* Sr₂SeSO₂ (space group Cc), +3% (001) biaxial strain, out-of-plane dimension fixed: PET-MAD-S 1.6+D3(BJ) (machine-learned potential) strain-induced change in total energy 16.64 meV atom⁻¹, mean in-plane stress σ<sub>∥</sub> (positive = tensile) 3.894 GPa
* AgW (space group Cmmm): r2SCAN lowest optical phonon frequency at Γ (imaginary shown as negative) -56.10 cm^-1
* WZrC (space group P3m1): PBE E<sub>form</sub> -0.4 eV per atom
* Ti<sub>2</sub>ZrBaO<sub>7</sub> (space group Imma): rigid-ion Morse (force field) polycrystalline shear modulus in the Voigt-Reuss-Hill approximation 89.97 GPa, Young's modulus E in the Hill approximation 227.8 GPa, ν<sub>VRH</sub> 0.266, v<sub>L</sub> (polycrystal) 7.355 km/s, transverse acoustic velocity v<sub>T</sub> in polycrystalline form 4.154 km/s, elastic-constant Debye temperature T<sub>D</sub> 590.7 K